Calculated properties

| Formula | Case | Theory | Remark | Upper edge of the ALD window within the scanned range of 50 to 400 °C [°C] |
|---|---|---|---|---|
| thermal AB-cycle ALD of NiAl (A = Ni(CH$_2$CHCH$_2$)$_2$, B = AlH(CH$_3$)$_2$) on Al-terminated NiAl(100) | doses: 10 Pa for 2 s then 100 Pa for 10 s, with 5 s purges | a mean-field microkinetic model on r2SCAN+rVV10//rev-vdW-DF2 (worse than guessing on published processes) | this model missed its lab check; the window may not be saturated; growth from the precursor alone may be false; the model has no sink for the precursor's carbon, so any that stays limits growth; no sign that the precursor is stable; saturation is unsure, as dense layers rebuild the surface | 75 |